Computed values

We ran r2SCAN+rVV10 with HSE06 band edges on an Ag(100) contact to single-layer MoS2 (remark: this method failed a lab check: a barrier's change between two contacts, against spectra) and found that its electron barrier is 0.412 eV and its hole barrier is 1.666 eV.
When Pt2Si/Si(110), with Se segregated at the interface is calculated with r2SCAN with HSE06 band edges (remark: this method failed its lab check), the electron barrier is 0.34 eV and the hole barrier is 0.78 eV.
We ran r2SCAN on Si(110)/TiSi(010) heterointerface with B atoms occupying Si sites (1.59×10¹⁴ atoms/cm²) (remark: an idealized interface; this method failed its lab check) and found that its electron barrier is 0.32 eV and its hole barrier is 0.46 eV.
We ran r2SCAN with HSE06 band edges on Ca5Sb3/SiGe(001) (remark: this method failed its lab check) and found that its electron barrier is 0.21 eV and its hole barrier is 0.82 eV.
We ran r2SCAN with HSE06 band edges on PdGe/Ge(001) and found that its electron barrier is 0.70 eV and its hole barrier is -0.05 eV.
We ran r2SCAN+rVV10 with HSE06 band edges on a NiTe2 contact to single-layer MoSSe (Se side down) (remark: this method failed a lab check: a barrier's change between two contacts, against spectra) and found that its electron barrier is 0.95 eV and its hole barrier is 0.998 eV.
We ran r2SCAN with HSE06 band edges on TiMn2/4H-SiC(0001) (remark: this method failed its lab check) and found that its electron barrier is 1.50 eV and its hole barrier is 1.63 eV.
We ran r2SCAN+rVV10 with HSE06 band edges on a Co(10-10) contact to single-layer arsenene (remark: the sheet didn't stay whole; this method failed a lab check: a barrier's change between two contacts, against spectra) and found that its electron barrier is 0.788 eV and its hole barrier is 1.317 eV.
When RuO2/AlN(10-10) is calculated with r2SCAN with HSE06 band edges (remark: this method failed its lab check), the electron barrier is 3.04 eV and the hole barrier is 2.57 eV.
We ran HSE06 on C in place of Si at the interface of C54-TiSi2(311) on Si(111) (1.3×10¹⁴ per cm²) (remark: another sort of site lies lower; a lone dopant may differ; an idealized interface; the same calculation in r2SCAN failed its lab check) and found that its electron barrier is 0.46 eV and its hole barrier is 0.69 eV.
We ran r2SCAN with HSE06 band edges on VSi2/BP(001) (remark: this method failed a lab check: a barrier's change between two contacts on one III–V crystal; this method failed a lab check: a barrier's change between two nitrides or other such compounds on Si or Ge) and found that its electron barrier is 1.10 eV and its hole barrier is 0.84 eV.
We ran r2SCAN with HSE06 band edges on LaRh3 on ZnO(0001) (remark: this method failed its lab check) and found that its electron barrier is -0.40 eV and its hole barrier is 2.90 eV.
When Pm-3m TiRe(110) on R-3 MnTiO3(10-14) is calculated with r2SCAN+rVV10 with HSE06 band edges (remark: this method failed a lab check: a barrier's change between two metals on one substrate), the electron barrier is 1.03 eV and the hole barrier is 2.33 eV.
When a TaN(100) contact to single-layer MoSe2 is calculated with r2SCAN+rVV10 with HSE06 band edges (remark: this method failed a lab check: a barrier's change between two contacts, against spectra), the electron barrier is 0.498 eV and the hole barrier is 1.308 eV.
We ran r2SCAN with HSE06 band edges on Ru2Si/6H-SiC(000-1) (remark: this method failed its lab check) and found that its electron barrier is 1.06 eV and its hole barrier is 1.85 eV.
We ran r2SCAN with HSE06 band edges on Sc3FeC4/BP(001) (remark: this method failed its lab check) and found that its electron barrier is 0.91 eV and its hole barrier is 1.04 eV.
When CoSi2/InGaP2(110) is calculated with r2SCAN with HSE06 band edges (remark: this method failed a lab check: a barrier's change between two contacts on one III–V crystal; this method failed a lab check: a barrier's change between two nitrides or other such compounds on Si or Ge), the electron barrier is 0.99 eV and the hole barrier is 0.74 eV.
We ran r2SCAN with HSE06 band edges on YGa6/O-terminated diamond(001) (remark: this method failed its lab check) and found that its electron barrier is 4.08 eV and its hole barrier is 1.22 eV.
When P6/mmm SrAg5(0001) on P-3m1 CaMg2As2(0001) is calculated with r2SCAN+rVV10 with HSE06 band edges (remark: this method failed a lab check: a barrier's change between two metals on one substrate), the electron barrier is 1.04 eV and the hole barrier is 0.81 eV.
When P-6m2 WN(0001) on P63/mmc Zr2N2S(0001) is calculated with r2SCAN+rVV10 with HSE06 band edges (remark: this method failed a lab check: a barrier's change between two metals on one substrate), the electron barrier is -0.14 eV and the hole barrier is 1.57 eV.
When ScPd3/SiGe(001) is calculated with r2SCAN with HSE06 band edges (remark: this method failed its lab check), the electron barrier is 0.78 eV and the hole barrier is 0.26 eV.
When a Cu(111)/zinc blende-type BAs(110) stack is calculated with r2SCAN+rVV10 with HSE06 band edges, the electron barrier is 1.54 eV.
When Ta5Si3/AlGaN2(0001) is calculated with r2SCAN with HSE06 band edges (remark: this method failed its lab check), the electron barrier is 1.93 eV and the hole barrier is 2.25 eV.
When Co(0001) on NaCl(001) (rock salt structure) is calculated with r2SCAN+rVV10 with HSE06 band edges, the electron barrier is 2.87 eV.